Computed values

formula & case & functional & remark & e²qQ/h (⁹¹Zr) [MHz] & integrated spin magnetization in the atom's Voronoi volume [electrons] \\
\hline
monoclinic ZrO2 & substitutional Ge impurity at the Zr site neighboring a substitutional N impurity at the O site, charge 0, spin 1/2, on the O site with 3 Zr at a mean 2.09 Å, about C1 symmetry, nucleus: Zr with 6 O at 2.05 to 2.31 Å and 1 N at 2.25 Å, 2.25 Å from the atom with the most spin & PBEsol on HSE06 geometries & this charge is never the stable one & -27.5 & -0.009 \\